Computed values

When one Cl2 molecule in SiO2 (amorphous) (site of lowest insertion energy in one supercell, nearest atom of the unperturbed glass 3 Å from its center, tightest contact Cl–O 2.80 Å) is calculated with r2SCAN+rVV10 (remark: not checked against measurements; a learned potential made the glass), the solution energy (relative to the free gas, negative if bound) is -0.45 eV and the ZPE correction to the solution energy is 0.03 eV.
We ran a collision-limit estimate on CCSD(T)//PBE0-D3(BJ) on the gas-phase reaction AlMe2I → AlMe2 + I (remark: not checked against measurements) and found that its upper bound on log10(k∞/s⁻¹) at 200 °C is -24.0, its upper bound on log10(k∞/s⁻¹) at 300 °C is -17.0 and its upper bound on log10(k∞/s⁻¹) at 400 °C is -12.1.
We ran r²SCAN on an O atom (bonded to 3 In and 1 Ga; 2.98 Å from the defect) at an O vacancy (charge 0; the missing O was bonded to 3 In; nearest metals In at 1.8 Å, In at 2.2 Å, In at 2.3 Å, In at 2.8 Å and Ga at 3.8 Å) in amorphous In-Ga oxide (In:Ga = 3:1) (remark: not checked against measurements; a learned potential made the glass; with the core hole its sign may differ) and found that its initial-state O 1s core-level shift (CLS) from the mean O binding energy in the defect-free film is 0.11 eV and its ΔEB(O 1s, initial state) with respect to the same site in the defect-free cell is -0.11 eV.
We ran LC-ωPBE-D3(BJ)/SMD//B3LYP-D4 on the aqueous cleavage of the Si-Si bond of Si(OSiH3)3-SiH3 (a cluster model of silicon under its native oxide) by F⁻ (microsolvated by 3 extra waters, 1 mol/L etchant, associative route) (remark: this method missed its lab check; in ωB97M-V/SMD it lies below a neighboring minimum, so is no barrier from that side) and found that its activation free energy from the separated reactants to the first transition state (Si–F bond formation) at 25 °C is 50.4 kJ/mol.
We ran r²SCAN on an Au_{Zn} center in zinc-blende SeZn and found that its nearest-neighbour distance dNN of Au (neighbour: Se), charge 0 is 2.53 Å, its Au dopant offset from the lattice site at q = 0 is 0.11 Å, its nearest-neighbour distance dNN of Au (neighbour: Se), charge -1 is 2.49 Å and its Au dopant offset from the lattice site at q = -1 is 0.38 Å.
We ran r2SCAN+rVV10 on Li (single atom) / free-standing 1L h-BN with one V_B (in its adsorbed configuration) and found that its Bader charge on the Li atom is 0.90 e, its Hirshfeld moment on Li is 0.02 μB, its total magnetization is 2 μB and its minimum Li–N distance is 1.95 Å.
We ran PBEsol on anatase TiO2 with 1 Hf for Ti in 8 formula units ((001) film at +2% biaxial strain, space group P2, the ideal anatase cell's axes a ≤ b) (remark: the same calculation in PBEsol on the r2SCAN+rVV10 structure missed its lab check) and found that its high-frequency dielectric constant along a is 6.35, its ε^∞_bb is 6.35 and its optical-frequency dielectric constant for E ∥ c is 5.97.
We ran binary-encounter-Bethe (BEB) theory on Hartree-Fock orbitals with an ωB97M-V threshold on gaseous MoCp2(OMe)2 (name: bis(cyclopentadienyl)dimethoxomolybdenum) (remark: not checked against measurements; Hartree-Fock's electronic state may differ from DFT's) and found that its peak total electron-impact ionisation cross-section is 35.6 Å² and its electron energy at the ionization cross section maximum is 77 eV.
We ran HSE06 on an Al_{i} center in monoclinic Ga2O3 (most stable configuration on the diffusion path) (remark: a rival form or path lies close; not checked against measurements) and found that its relaxation volume of the defect with charge +3, electron chemical potential at the VBM is 12.7 Å³ and its relaxation volume at charge +3, Fermi level at the bottom of the conduction band is 34.9 Å³.
When gaseous PCl⁻ (doublet, anion of: phosphorus monochloride) is calculated with ωB97X-D3(BJ), the r(P-Cl) is 2.153 Å.
We ran transition-state theory on rev-vdW-DF2//r2SCAN+rVV10 on the reaction O-H* + Hf(NMe2)4 → O-Hf(NMe2)3* + HNMe2 (Hf(NMe2)4 = tetrakis(dimethylamido)hafnium) at a full inhibitor layer of ethanethiol (bound by EtSH + OH* → C2H5S* + H2O; 3.3 per nm²), less one molecule per cell, on OH-terminated amorphous HfO2 (6.7 OH nm⁻²) (lateral cell area 1.19 nm², under 10 Pa of gas) (remark: not checked against measurements; an unconfirmed saddle; one patch of a glass that a learned potential made; the separated products may be too high; with estimated vibrations) and found that its log10 of net reaction events per site per second at 150 °C, disregarding competing reactions is 4.1, its log10 of net reaction events per site per second at 250 °C, disregarding competing reactions is 4.0 and its log10 of net reaction events per site per second at 350 °C, disregarding competing reactions is 3.2.
We ran r²SCAN on an O atom (bonded to 4 Zn at 1.94 to 2.02 Å) in amorphous In-Ga-Zn-O (In:Ga:Zn = 1:1:4) (quenched, defect-free, sample ID 2) (remark: such values missed their lab check; a learned potential made the glass) and found that its ¹⁷O C_Q is 2.67 MHz and its asymmetry ηQ of the quadrupole coupling tensor is 0.80.
When one Al atom on a free-standing 1H-MoS2 monolayer with an S tetravacancy, two adjacent sites vacant in both the top and bottom faces is calculated with HSE06+rVV10 on r2SCAN+rVV10 geometries (remark: not checked against measurements; a trap on the path costs more to leave; leaving the opening costs more), the Eb for penetration through the sheet, from the landing site is 0.56 eV.
We ran scalar-relativistic LDA on the phosphorus–technetium neutral-atom pair in isolation (lowest electronic state found, head-on collision, vs. center-of-mass energy) (remark: not checked against measurements) and found that its closest-approach distance at 1000 eV is 0.530 Å and its closest-approach distance at 3000 eV is 0.3606 Å.
When the reaction N-H* + HfCl4 → N-HfCl3* + HCl at a full inhibitor layer of 1,2-ethanedithiol (bound by ethanedithiol + NH2* → C2H5S2* + NH3; 3.4 per nm²) on a-Si3N4 with 4.3 NH2/nm² and 4.3 NH/nm² (surface cell area 1.16 nm²) is calculated with ωB97M-V//r2SCAN+rVV10 (remark: not checked against measurements; from a constrained structure, not a true saddle; its edge-sharing tetrahedra may be unusually reactive; one patch of a glass that a learned potential made; the reference layer relaxed to a lower form; the slab has a lower form), the TS energy relative to separated reactants is 0.79 eV, the energy barrier with respect to the adsorbed state is 2.10 eV and the change in transition-state energy due to the inhibitor (inhibited − uninhibited, most favorable site on each) is 2.11 eV.
When an S atom (bonded to H and C, and to 2 W of the surface) of intact adsorbed PhSH on pristine W(110) (0.88 nm⁻² coverage) is calculated with PBEsol ΔSCF on r2SCAN+rVV10 geometries (remark: not checked against measurements; at best metastable, as a reacted form is lower), the core-level S 2p3/2 binding-energy shift (relative to S bonded to H and C in gaseous PhSH, after adding the adsorbate-free surface's work function) is -0.32 eV.
We ran optB88-vdW//rev-vdW-DF2 on the reaction MeCpH* → (MeCp)* + H* on Pt(111) (MeCpH: 1-methylcyclopentadiene) (remark: the same calculation in rev-vdW-DF2 missed its lab check) and found that its intrinsic activation energy of the surface step, from the adsorbed reactant is 0.71 eV and its transition-state energy relative to the gas-phase reactant is -1.61 eV.
We ran PBE0-D3(BJ) on r2SCAN+rVV10 geometries on the reaction Al-O + CH3OH → Al-OCH3 + H-O of one molecule with one Al-O bond in Al2O3 (amorphous) (one representative scissile bond (1.91 Å), attacked Al centre bound to 5 O, leaving-group O bound to 4 Al at 91°, 92° and 156° to the scissile bond) (remark: barely checked against measurements; a learned potential made the glass; other bonds change too; probably about 0.2 eV too low, to judge by coupled cluster on molecules; the search is unsure in glasses with a metal; the attacked bond doesn't fully break; includes a lasting rearrangement of the glass) and found that its transition state energy ETS (referenced to the free gas and pristine glass) is 4.14 eV.
When the dissociative attachment process e + BF2(NH2) → F⁻ + BF(NH2) in the gas phase is calculated with B2GP-PLYP-D3(BJ)//ωB97X-D3(BJ) (remark: not checked against measurements), the 0 K thermochemical limit for the reaction is 3.89 eV.
We ran r²SCAN on the (31-44) twin boundary of hexagonal close-packed Hf (remark: not checked against measurements; may depend on the cell's size) and found that its separation work with plain, relaxed crystal surfaces as the final state is 3.17 J m⁻².
We ran r2SCAN with HSE06 band edges on interstitial Pd in MgO [Fm-3m] (remark: a lower state may be missing) and found that its zero-phonon line energy E_ZPL for capture of an electron by the defect with charge +1 is 3.42 eV, its Franck–Condon shift for electron capture at charge +1 is 1.22 eV, its mean phonon energy ħω for electron capture at q = +1 is 68 meV, its Huang–Rhys factor (lower bound) for electron capture in the +1 charge state is 18.0, its classical activation energy for non-radiative electron capture by a centre of charge +1 is 0.98 eV and its emission FWHM at 300 K for electron capture in charge state +1 is 0.73 eV.
When H-atom loss on electron ionization of gaseous RuH(CO) (products: Ru(CO)⁺ + H + 2 e⁻) is calculated with B2GP-PLYP-D3(BJ)//ωB97X-D3(BJ) (remark: not checked against measurements), the 0 K thermochemical limit for the reaction is 10.41 eV.
We ran optB88-vdW on rev-vdW-DF2 geometries on an ordered monolayer of the alkyne C14H26 (R-C≡CH → RCC* + ½ H2, R = dodecyl) on uncoated TiN(100) substrate (remark: this kind of calculation missed its lab check) and found that its most stable coverage by energy per molecule (among 3.2, 3.74 and 4.48) is 3.20 molecules/nm².
When wurtzite AlN with B on 4.17% of the cation sites ((0001) film at +3% biaxial strain, one quasi-random Al46B2N48 cell) is calculated with r²SCAN (remark: the same calculation in r2SCAN+rVV10 missed its lab check), the kt2 (electromechanical coupling) is 14.0 %.